formula  space group  system  theory  result
FeTi4(PO4)6  No. 2  -  r2SCAN+U  opposite-spin valence band edge below the VBM 0.79 eV; CBM offset between the two spin channels 0.01 eV
CaLa2Ni3Pt6  R-3m  -  r2SCAN  fractional change in magnetic moment per fractional change in volume 1.90; hydrostatic bulk modulus 153 GPa
LaAgZnAl  F-43m  -  r2SCAN  La 5d orbital occupancy per atom 2.8; centroid of the occupied La 5d PDOS (EF = 0) -2.60 eV; La 4f orbital occupancy per atom 0.2; centroid of the occupied La 4f PDOS (EF = 0) -2.05 eV; Ag 4d orbital occupancy per atom 9.7; centroid of the occupied Ag 4d PDOS (EF = 0) -5.42 eV
W3Ru  No. 223  recoil-free γ-ray resonance absorption by ruthenium-99  r2SCAN  Ru IS vs. Ru metal 0.10 mm/s; quadrupole coupling eQV_zz at the Ru site 0.00 mm/s
Na3Mn2UTe6  C2/m  -  r2SCAN+rVV10  spontaneous magnetization 0.37 T; electron spin polarisation at εF 100 %
MgCo4Ge6  No. 121  -  r2SCAN  bulk modulus K 142 GPa
Ca3Au2Ga4  C2/m  -  r2SCAN  bulk modulus K 60 GPa
RaZnP2O7  P-1  -  r2SCAN  theoretical energy band gap 5.09 eV